At the HSE06 level, zinc-site tin in wurtzite zinc monoxide (charge +1, spin 1/2, about C3v symmetry, nucleus: Zn with 4 O at 1.94 to 2.04 Å, 3.32 Å from the atom with the most spin, mean of 6 alike) (remark: probably depends on the cell's size; the isotropic part lacks core polarization) shows a principal ⁶⁷Zn hyperfine value (smallest in size) of 18.4 MHz, a principal ⁶⁷Zn hyperfine value (middle in size) of 18.4 MHz and a principal ⁶⁷Zn hyperfine value (largest in size) of 19.2 MHz.